First-principles data

HSE06 run on RbTl2NbO4 (Pmn21) finished: calculated band gap of the monolayer = 4.15 eV
r²SCAN+U+rVV10 run on VMg2Br6 (P-31m) finished: calculated band gap of the monolayer = 3.46 eV, calculated minimum direct band gap of the monolayer = 3.47 eV
r²SCAN+rVV10 run on RhI2Cl (C2/m) finished: calculated band gap of the monolayer = 1.49 eV, calculated minimum direct band gap of the monolayer = 1.59 eV, calculated energy gap of an isolated layer including spin–orbit effects = 1.45 eV
r²SCAN+rVV10 run on Zr2Te3Se (P-3m1) finished: calculated band gap of the monolayer = 0.00 eV
HSE06 run on NaMg2(SO3)2(OH)·H2O (P-1) finished: calculated band gap of the monolayer = 5.46 eV
r²SCAN+rVV10 run on Sr3CaI8 (R-3m) finished: calculated band gap of the monolayer = 4.51 eV, calculated energy gap of an isolated layer including spin–orbit effects = 4.18 eV
r²SCAN+rVV10 run on Rh3NiSe8 (C2/m) finished: calculated band gap of the monolayer = 0.00 eV
HSE06 run on Ni(C2H8N2)(C2O4) (C2/m) finished: calculated band gap of the monolayer = 4.48 eV
r²SCAN+rVV10 run on RhBa2P (R3m) finished: calculated band gap of the monolayer = 0.00 eV
HSE06 run on AlBiSe3 (Ama2) finished: calculated band gap of the monolayer = 2.47 eV
HSE06 run on InHCl4 (C2/c) (remark: The exfoliation energy lies outside the usual range, so it may be wrong) finished: calculated band gap of the monolayer = 5.22 eV
HSE06 run on Na2S·5H2O (Cmcm) finished: calculated band gap of the monolayer = 3.21 eV
HSE06 run on ScAgP2S6 (P-31c) finished: calculated band gap of the monolayer = 3.07 eV
HSE06 run on VPS4 (C2/m) finished: calculated band gap of the monolayer = 2.00 eV
HSE06 run on Sb2Se2S (R-3m) finished: calculated band gap of the monolayer = 1.03 eV
HSE06 run on CH3N5OZn (Pbcm) finished: calculated band gap of the monolayer = 4.57 eV
HSE06 run on MnGeI4 (C2/m) finished: calculated band gap of the monolayer = 3.16 eV
HSE06 run on MoSe2 (P-6m2) finished: calculated band gap of the monolayer = 1.91 eV
HSE06 run on Zn2P2Se6 (R-3) finished: calculated band gap of the monolayer = 2.43 eV
r²SCAN+rVV10 run on WTe2 (P-6m2) finished: calculated band gap of the monolayer = 1.19 eV, calculated energy gap of an isolated layer including spin–orbit effects = 0.86 eV
HSE06 run on SnI4O12 (P-1) finished: calculated band gap of the monolayer = 4.26 eV
HSE06 run on C20H28N8Na2NiO6 (P-1) finished: calculated band gap of the monolayer = 4.40 eV
r²SCAN+rVV10 run on LaHI2 (R3m) finished: calculated band gap of the monolayer = 3.53 eV, calculated minimum direct band gap of the monolayer = 3.64 eV, calculated energy gap of an isolated layer including spin–orbit effects = 3.38 eV
HSE06 run on ZrCu2Se3 (P2_1/m) finished: calculated band gap of the monolayer = 1.10 eV
r²SCAN+rVV10 run on WSe2 (C2/m) finished: calculated band gap of the monolayer = 0.00 eV
HSE06 run on C14H9Cu2N5S2 (P2_1) finished: calculated band gap of the monolayer = 2.04 eV
r²SCAN+rVV10 run on Nb4Li2O11 (C2/m) finished: calculated band gap of the monolayer = 3.08 eV, calculated minimum direct band gap of the monolayer = 3.33 eV
r²SCAN+rVV10 run on In2BrCl (Amm2) finished: calculated band gap of the monolayer = 2.84 eV, calculated minimum direct band gap of the monolayer = 2.86 eV
HSE06 run on TiS2 (P-3m1) finished: calculated band gap of the monolayer = 0.79 eV
r²SCAN+rVV10 run on HfSe2 (R-3m) finished: calculated band gap of the monolayer = 0.95 eV, calculated minimum direct band gap of the monolayer = 1.80 eV, calculated energy gap of an isolated layer including spin–orbit effects = 0.78 eV
HSE06 run on C10H8Br2CdN2 (Pban) finished: calculated band gap of the monolayer = 2.69 eV
HSE06 run on BaSn2Sb2 (R-3m) finished: calculated band gap of the monolayer = 1.01 eV